[rev-vdW-DF2] COOH adsorbed on Ir(111) precovered with 2.9 CH2CHCH2 per nm², 1.03 nm² cell: nearest-neighbour O_ads–Ir_surf distance = 2.22 Å, nearest-neighbour C_ads–Ir_surf distance = 1.97 Å, max. O-C bond length (adsorbate) = 1.35 Å, oxygen–hydrogen bond length in the adsorbate = 0.98 Å